Compound	System	Functional	Remark	Formation energy of a hydroxyl with two nearby trapped electrons at the most stable site in charge state -1 [eV]
H_i in a melt-quenched a-InGaZnO₄ model, dT/dt = -270 K/ps during the quench	EF at CBM, ½H₂ as reference state, 168-atom structure no. 5	HISS	a learned potential made the glass; not checked against measurements; includes a lasting rearrangement of the glass	-1.56